DFT results

When Ti(OiPr)4 adsorbed on bare GaAs(110) (molecular adsorbate, areal density 0.55 nm⁻²) is calculated with r2SCAN+rVV10, the length of the shortest adsorbate-to-surface Ti-As bond is 2.84 Å, the length of the shortest adsorbate-to-surface O-Ga bond is 2.05 Å, the largest Ti-O bond length change, adsorbed minus free molecule is 0.145 Å and the largest C-O bond length change, adsorbed minus free molecule is 0.057 Å.